Simulation summary

## bare α-Al2O3(0001), F atom (in F4W; bonded to W; one of 3 alike) of reacted WF6 (split into F4W (on Al and O) and 2 × F (on Al)), coverage 0.73 per nm²
r2SCAN ΔSCF on r2SCAN+rVV10 geometries results
remark: its lab check passed, but had no case like this; other products may be lower; less sure, as electrons probably drifted into a level that the hole pulls down
F 1s BE (vs. E_vac of the adsorbate-free surface, one-point calibration to experiment): 690.50 eV

## Cu (space group Fm-3m), cleavage through a sheet of Sn on Cu sites in the (110) plane, 2.77 Sn per nm² or 1 per 4 primitive cells of the plane, neutral cell, cut between atomic planes 1.26 Å apart
DFT-r2SCAN results
remark: not checked against measurements
energy per unit cross-sectional area to cleave into two relaxed surfaces: 2.95 J m-2

## the aqueous cleavage of the Si-O bond of Si(OH)2F-OSiH3 (a cluster model of SiO2) by water (helped by H2PO4⁻), 3 further explicit waters, etchant at 1 mol/L, associative path
ωB97M-V/SMD//B3LYP-D4 results
remark: this method missed its lab check
electronic energy ΔE of the prereaction complex referenced to the free reactants: -60.9 kJ/mol
electronic energy ΔE of the first TS (formation of the silicon-oxygen bond) with the isolated reactants as zero: -27.4 kJ/mol
electronic energy ΔE of the first intermediate (an adduct) with the separated reactants as zero: -37.5 kJ/mol
electronic energy of the second saddle point (H transfer) relative to the separated-reactant asymptote: -29.5 kJ/mol
E_el(INT2, adduct) − E_el(separated reactants): -34.2 kJ/mol
ΔE‡_elec (separated reactants → TS3, Si–O bond rupture with H transfer): -18.9 kJ/mol

## amorphous 2:2:1 indium-gallium-zinc oxide, Ga atom (bonded to 4 O; 2.84 Å from the defect) at interstitial H (charge -1; as H on metal; nearest metals Ga at 1.8 Å, In at 1.9 Å, Ga at 2.8 Å, In at 3.1 Å and In at 3.3 Å)
LAK on r2SCAN geometries results
remark: such values missed their lab check; a learned potential made the glass; usually not the lowest form at this charge
C_Q(⁷¹Ga): -18.9 MHz